First-principles data

NaCoF3 (space group Pnma), (100) surface, 5.6 Å film | r²SCAN+rVV10 (remark: not the ground state) | E_vac − E_VBM 5.12 eV